According to r2SCAN+rVV10, HgCdO₂ (R-3m) has a theoretical E_gap of 0.87 eV.